Simulation summary

## ZrO₂:(Y,H) in the polar Pca2₁ phase, 3.12% cation-site Y and 1.56% anion-site H, σ = 0, Zr₃₁YO₆₃H SQS (one configuration), homogeneous P reversal through Pbcm, O anions traversing the metal planes
r2SCAN+rVV10 results
remark: not checked against measurements
energy barrier to polarisation reversal, ΔE_b: 127.4 meV per formula unit
reaction energy of polarization switching, E_final − E_initial, without dopant rearrangement: 0.0 meV per formula unit
P_s = ΔP/2 along the c axis: 66.1 μC/cm2

## amorphous gallium-zinc oxide (1:5 Ga:Zn), O atom (bonded to 4 Zn; 3.79 Å from the defect) at interstitial H (charge -1; as a hydroxyl; nearest metals Zn at 2.2 Å, Zn at 2.4 Å, Zn at 2.4 Å, Zn at 2.4 Å and Zn at 2.8 Å)
r²SCAN results
remark: not checked against measurements; a learned potential made the glass; it may ionize in a larger cell; metals trap two of the electrons, and in HSE06 such forms are almost never as stable as charge +1; includes a lasting rearrangement of the glass; without the cell's charged background, about 0.2 eV higher per unit of positive charge; with the core hole its sign may differ
initial-state O 1s binding energy relative to the average for oxygen in the defect-free film: 0.03 eV
initial-state O 1s core-level binding energy shift relative to the same atom in the defect-free structure: -0.02 eV

## O vacancy near the a-Al₂O₃/ZnO(112̄0) interface, 5.5 Å deep in ZnO, measured from interface 1, 4-fold coordinated by Zn
HSE results
remark: one site in one model; this method missed its lab check
Fermi contact coupling of 67Zn at the atom carrying the most spin, charge state +1: 99.0 MHz

## OH-terminated amorphous InGaZnO₄ (6.9 OH nm⁻²), In atom (in C5H8InO3; bonded to 3 O, and to 3 O of the surface) of the adsorbed product of the step O-In(acac)2* + H2O → O-In(OH)(acac)* + Hacac (earlier: In(acac)3 binds at O-H and loses acac as Hacac), adsorbed at an areal density of 0.86/nm²
r2SCAN on r2SCAN+rVV10 geometries results
remark: one small patch, and a learned potential made the glass; the surface is metastable, as it has a lower form; the product may have lower forms
ground-state Bader charge of In: 1.99 e
final-state Bader charge of In, including the core-hole charge: 2.44 e
adsorbate Bader electron gain in the core-hole state (overstates charge transfer): 0.32

## NH₃* on CH₂CHCH₂-precovered Mo(321), 2.7 CH₂CHCH₂ nm⁻², 1.11 nm² of surface per periodic cell
rev-vdW-DF2 results
remark: this method missed its lab check on clean surfaces
adsorption energy ΔE_ads (exothermic negative): -0.84 eV
shift in adsorption energy vs. the clean surface (positive if weaker): 0.35 eV

## Si dangling bond (three C back bonds) near the interface of SiO₂ with the polar faces of 4H-SiC, 0.8 Å into the 4H-SiC from interface 1, the Si face, (0001), of 4H-SiC against SiO2, total charge 0, reaction: Si-H + H′2 → Si-H′ + HH′
r²SCAN results
remark: one path at one site in one model; an end point may not be fully relaxed; the reactants have a lower arrangement; the products have a lower arrangement; only H's modes are counted; the same calculation in HSE06 missed its lab check
vibrational zero-point term in the forward activation barrier for ¹H: -0.041 eV
zero-point energy correction to the forward activation energy, with deuterium: -0.029 eV
ΔZPE‡_rev (H): -0.042 eV
ΔE_ZPE,rev (D): -0.029 eV
ΔZPE of reaction for H: 0.001 eV
ZPE(final state) − ZPE(initial state), D isotope: 0.001 eV

## N(Si)2 dangling-bond defect near the interfaces of Si₃N₄ with the polar faces of GaN, 3.3 Å into the amorphous Si3N4 from interface 1, the Ga face, (0001), of GaN against Si3N4, total charge 0, reaction: N• + H2 → N-H + H
r2SCAN+rVV10 + transition-state theory with a kT/h prefactor results
remark: one path at one site in one model; not checked against measurements
log10 of the ZPE-corrected reverse rate constant in s⁻¹ at 125 °C: 5.2
log10 of the ZPE-corrected reverse rate constant in s⁻¹ at 400 °C: 8.6

## H-terminated Ge(100)-(2×1) with one H per dimer atom, reaction Ge-H* + ZrCp(NMe2)3 → Ge-Zr(C5H5)(NMe2)2* + HNMe2 (ligand exchange on a hydrogen-ended surface), cell cross-section 1.28 nm² parallel to the surface
transition-state theory on r2SCAN+rVV10 results
remark: not checked against measurements; a lower path may exist
base-10 logarithm of the rate constant (s⁻¹) at 100 °C, with the adsorbed state as the initial state: 10.2
base-10 logarithm of the rate constant (s⁻¹) at 200 °C, with the adsorbed state as the initial state: 10.7
base-10 logarithm of the rate constant (s⁻¹) at 300 °C, with the adsorbed state as the initial state: 11.1
base-10 logarithm of the rate constant (s⁻¹) at 400 °C, with the adsorbed state as the initial state: 11.3

## a-InGaZnO (In:Ga:Zn = 5:1:6), Zn atom (bonded to 5 O; 3.88 Å from the defect) at an O vacancy with one H 2.6 Å away (charge -1; as H on metal; the missing O was bonded to 2 In and 2 Zn; the metals nearest to the vacant site are In at 1.6 Å, In at 1.9 Å, Zn at 2.6 Å, Zn at 2.7 Å and Zn at 2.9 Å)
LAK on r2SCAN geometries results
remark: such values missed their lab check; a learned potential made the glass; it may ionize in a larger cell; metals trap two of the electrons, and in HSE06 such forms are almost never as stable as charge +1
zinc-67 quadrupolar coupling C_Q: -13.9 MHz

## cubic diamond (Fd-3m) with 0.781% substitution of C by Al (dopant density 1.4×10²¹ cm⁻³), neutral dopants in a periodic supercell, undoped r2SCAN lattice parameters, without SOC
TASK on r2SCAN geometries results
remark: not checked against measurements; its carriers are neither clearly free nor bound
net magnetisation per impurity atom: 0.23 μ_B
Al local moment: 0.02 μ_B
moment carried by the atoms neighbouring aluminum: 0.07 μ_B

## clean (111) surface of iridium, band of the symmetric Mo-F stretch of F bonded to Ir and Mo (mixed with the Ir-Mo stretch of Mo bonded to five F and Ir; skeletal bend at Mo bonded to five F and Ir; the lower in wavenumber of 2 such; one mode per cell) at the reacting site after the step MoF6 → MoF5* + F*, cell covering 1.0 square nanometres
rev-vdW-DF2 results
remark: not checked against measurements; the product may have lower forms
IR band intensity per simulation cell (electric field along the surface normal): 9.7 km/mol

## beta-Si3N4 (P63/m), Hg on Si's site, charge 0, spin 1, about Cs symmetry
HSE results
total mercury spin population: 0.12 electrons
total nitrogen spin population: 1.86 electrons
total silicon spin population: 0.02 electrons